When Cl4 Mn2 O1 (space group P-1) is calculated with r²SCAN, the average volume per atom is 21 Å3/atom. When Co1 Cs1 S2 (space group Immm) is calculated with r2SCAN+rVV10, the average volume per atom is 28 Å3/atom. When ThP2O7 (thorium pyrophosphate) (space group R-3) is calculated with r2SCAN+rVV10, the average volume per atom is 19 Å3/atom. When Cu4 La3 Pb4 (space group Immm) is calculated with r²SCAN, the average volume per atom is 24 Å3/atom. When Be2 C2 La1 (space group P4/mbm) is calculated with r²SCAN, the average volume per atom is 13 Å3/atom. When Au4 Ho1 Mg2 (space group I4/mmm) is calculated with vdW-DF3-opt2, the average volume per atom is 19 Å3/atom. We ran r2SCAN+rVV10 on Mg2BeSe3 (space group Cmc21) and found that its average volume per atom is 23 Å3/atom. We ran PBE on RbNb3O6 (space group P-62m) and found that its average volume per atom is 17 Å3/atom.